Compound, System, Theory, Remark, Ground-state q_Bader(Ti) [e], "Final-state Bader charge of Ti, including the core-hole charge [e]", Initial-state ΔBE(Ti 2p3/2) range across like atoms (max − min) [eV]
"hydroxylated anatase TiO2(001), with 4.7 terminal OH per nm²", "surface Ti atom (bonded to 5 O, and to Cl of the adsorbate; 1.6 Å below the adsorbate-free surface's top heavy atom; one of 2 alike) beside intact adsorbed SiHCl3, coverage 0.78 per nm²", r2SCAN on r2SCAN+rVV10 geometries, the real surface's full reconstruction is left out, 2.29, 2.08, 0.30